{"formula": "Ni(CH2CHCH2)2 adsorbed on Ni/Si-terminated NiSi(111) precovered with 1.7 CH2CHCH2 per nm²", "case": "1.16 nm² cell", "xc": "rev-vdW-DF2", "remark": "the layer rearranges into a higher form than its reference, and a lower one may exist", "shortest adsorbate-to-substrate Ni–Si bond distance [Å]": 2.20, "shortest adsorbate-surface Ni-Ni bond length [Å]": 2.65, "shortest adsorbate-to-substrate C–Si bond distance [Å]": 1.95, "largest Ni-C bond length inside the adsorbate [Å]": 2.23, "longest carbon-carbon bond length in the adsorbate [Å]": 1.52}
{"formula": "Ni(CO) adsorbed on silicon-terminated NiSi2(111) after deposition of 10.4 at./nm² of silicon", "case": "1.15 nm² cell", "xc": "rev-vdW-DF2", "shortest adsorbate-to-substrate Ni–Si bond distance [Å]": 2.38, "shortest adsorbate-surface Ni-Ni bond length [Å]": 2.42, "d(Ni–C) in the adsorbate [Å]": 1.76, "d(C–O) in the adsorbate [Å]": 1.16}